Computed values

| Compound | Space group | Functional | Bulk modulus [GPa] |
|---|---|---|---|
| Ag6CdLi | P4/mmm | r2SCAN | 86 |